Compound & System & Method & Remark & Result \\
\hline
surface reaction CH₃OH_ads → CH₂OH_ads + H_ads on HfN(100), Hf/N termination & - & RPBE//rev-vdW-DF2 & - & activation energy from the adsorbed reactant 1.62 eV; apparent activation barrier, referenced to the gas-phase reactant 1.31 eV \\
splitting of surface-bound (CH₃)₃CNH₂ into surface-bound CH₃C(CH₂)(CH₃)NH₂ and H on the rhodium (111) surface already carrying 1.9 cyclopentadienyl ligands per square nanometer & in-plane cell area 1.57 nm² & rev-vdW-DF2 & this method missed its lab check on clean surfaces' barriers & activation energy from the adsorbed reactant 0.78 eV \\
the reaction N2H4* → NH2NH* + H* on Ru(0001) precovered with 9.8 CO per nm² & 1.02 nm² cell & optB88-vdW//rev-vdW-DF2 & the same calculation in rev-vdW-DF2 missed its lab check on clean surfaces' barriers & activation energy from the adsorbed reactant 1.23 eV; transition-state energy relative to the separately adsorbed products 1.66 eV; ΔEa,app (covered − clean), with gas-phase reference states -0.21 eV \\
the reaction Ir(acac)(CO)2* → Ir(CH3C(O)CC(CH3)O)(CO)2* + H* on Ir(111) precovered with 23.0 B per nm² & 1.61 nm² cell, acac: acetylacetonate & RPBE//rev-vdW-DF2 & the layer has a lower arrangement that the search missed; the search may have missed a lower arrangement of the layer & activation energy from the adsorbed reactant 2.38 eV; apparent activation barrier, referenced to the gas-phase reactant 1.80 eV; ΔEa,app (covered − clean), with gas-phase reference states 1.23 eV \\
HCOOH* → HCOO* + H* on Mo(110) precovered with 2.9 (CH₃)₃CN/nm² & in-plane cell area 1.75 nm² & RPBE//rev-vdW-DF2 & the reactant is unbound in this method, so this means little & activation energy from the adsorbed reactant 0.41 eV \\
the reaction RuH2(PF3)2* → RuH(PF3)2* + H* on Al/Ru-terminated RuAl(110) & - & RPBE//rev-vdW-DF2 & a bond is so stretched that an adsorbate may be little more than its pieces; a ligand is bound by another atom than usual & activation energy from the adsorbed reactant 0.21 eV \\
AlI₃* → AlI₂* + I* on Al/Ni-terminated NiAl(110) with 1.2 iPr-dad per nm² & 1.64 nm² cell, iPr-dad: 1,4-diisopropyl-1,4-diazabutadiene & r2SCAN+rVV10//rev-vdW-DF2 & the same calculation in rev-vdW-DF2 missed its lab check on clean surfaces' barriers; an adsorbed state may be short-lived; an earlier saddle may be higher & activation energy from the adsorbed reactant 0.01 eV \\